DFT results

MgO [Fm-3m], Al on Mg's site next to Na on Mg's site, charge 0, atom: Na with 6 O at 2.21 to 2.22 Å, part of the defect; PBEsol ΔSCF on r2SCAN geometries (remark: such values missed their lab check, which had only other elements); ΔE_B(Na 1s) relative to Na_Mg (q = -1): 0.40 eV